Simulation summary

Calculations on a 2D sheet of Sb2Se2Te [R-3m] (2 layers) with revPBE+D3(BJ) yield a CBM depth below vacuum of 4.44 eV.
With PBE+D3(BJ), we obtain for Ga3PAsSb [Cm] a theoretical band gap E_g of 0.15 eV.
Calculations on the (100) surface of WPt3 [I4/mmm] (9.8 Å film) with PBEsol (remark: doubtful: it includes the strain energy of another functional's geometry) yield a specific surface energy of 2.83 J m-2.
With LDA, we obtain for the (010) surface of Ga3PAs2 [Imm2] (5.9 Å film) a theoretical band gap E_g of 0.22 eV.